Computed values

| formula | case | method | remark | core-level Mo 3d5/2 binding energy (from the Fermi level, calibrated to one measured line) [eV] | core-level Mo 3d5/2 binding-energy shift (relative to the substrate's own line) [eV] |
|---|---|---|---|---|---|
| clean Mo(110) | surface Mo atom (bonded to 10 Mo, and to O and C of the adsorbate; level with the adsorbate-free surface's top heavy atom; one of 3 alike) beside intact adsorbed tricarbonyl(1,3-cyclohexadiene)ruthenium, at a coverage of 0.89/nm² | PBEsol ΔSCF on r2SCAN+rVV10 geometries | its lab check passed, but had no case like this | 227.85 | -0.05 |